Simulation summary

CoSi (P2₁3), O atoms dispersed at random in the lattice interstices, 12.0 per 100 lattice sites, begun with parallel moments by DFT-PBEsol (remark: a cell changed shape, which a film might not allow; not fully relaxed) → typical O–O NN distance 2.80 angstrom, typical separation of O from its nearest Co neighbour 1.91 angstrom, typical separation of O from its nearest Si neighbour 1.74 angstrom, typical Co–Co NN distance 2.60 angstrom, typical separation of Co from its nearest Si neighbour 2.25 angstrom, typical Si–Si NN distance 2.61 angstrom
Ni3Al (Pm-3m), randomly placed interstitial O atoms, 12.0 per 100 lattice sites, begun with parallel moments by DFT-PBEsol → typical O–O NN distance 2.52 angstrom, typical separation of O from its nearest Al neighbour 1.91 angstrom, typical separation of O from its nearest Ni neighbour 1.91 angstrom, typical Al–Al NN distance 3.45 angstrom, typical separation of Al from its nearest Ni neighbour 2.40 angstrom, typical Ni–Ni NN distance 2.44 angstrom